DFT results

According to MACE-MPA-0 (machine-learned potential), orthorhombic Ni5V (space group Cmmm, #65) (remark: without LO-TO splitting) has a highest optical phonon frequency at Γ of 266 cm^-1.
At the DFT-PBEsol level, trigonal InGe2Te3 (space group P-3m1, #164) shows a ρ of 6.651 g cm⁻³, an average distance from each atom to its closest neighbor of 2.970 Å, an a of 4.223 Å, a c of 10.39 Å and an average of the 6 shortest interatomic distances from the Ge site of 2.954 Å.